Simulation summary

At the PET-OMat-S (machine-learned potential) level, the (110) face of Pb₄SnSeTe₄ (space group I4mm) (d_slab = 6.4 Å) shows a specific surface energy of 0.08 J m⁻².
At the MS0 level, the (010) face of BiAlTe₃ (space group P2₁/m) (d_slab = 16.6 Å) (remark: doubtful: it includes the strain energy of another functional's geometry) shows a specific surface energy of 0.14 J m⁻².
At the DFT (r2SCAN) level, the (010) face of Ag₃Zn₂F₈ (space group C2/m) (d_slab = 9.6 Å) (remark: doubtful: it includes the strain energy of another functional's geometry) shows a specific surface energy of 0.40 J m⁻².
At the DFT (r2SCAN) level, the (100) surface of CsCdAs (space group P4/nmm) (6.9 Å film) shows a specific surface energy of 0.38 J m⁻².
According to hybrid DFT (HSE06), the (10-10) surface of Pd2NiSb6 (space group P-31m) (5.7 Å film) (remark: doubtful: it includes the strain energy of another functional's geometry) has a specific surface energy of 0.64 J m⁻².
At the MACE-MPA-0 (machine-learned potential) level, the (010) face of Cd₂ZnSeTe₂ (space group Cm) (d_slab = 6.6 Å) shows a specific surface energy of 0.21 J m⁻².
According to DFT (r2SCAN), the (100) face of TaMoSi (space group Pnma) (d_slab = 13.6 Å) has a specific surface energy of 3.15 J m⁻².
At the DFT (r2SCAN) level, the (010) face of InGa₃AsSb₃ (space group Cm) (d_slab = 5.5 Å) shows a specific surface energy of 0.21 J m⁻².
According to optB86b-vdW, the (0001) face of Nb₄W₃ (space group R-3m) (d_slab = 19.4 Å) (remark: doubtful: it includes the strain energy of another functional's geometry) has a specific surface energy of 3.42 J m⁻².
At the mBEEF level, the (110) surface of RuPtNi2 (space group P4/mmm) (11.2 Å film) (remark: doubtful: it includes the strain energy of another functional's geometry) shows a specific surface energy of 2.48 J m⁻².
At the GAM level, the (11-20) face of SrNiCuSi (space group P-6m2) (d_slab = 4.0 Å) (remark: doubtful: it includes the strain energy of another functional's geometry) shows a specific surface energy of 0.98 J m⁻².
According to DFT (r2SCAN), the (110) face of ordered Ta₀.₆Nb₀.₄W (space group P2/m) (d_slab = 9.5 Å) has a specific surface energy of 3.35 J m⁻².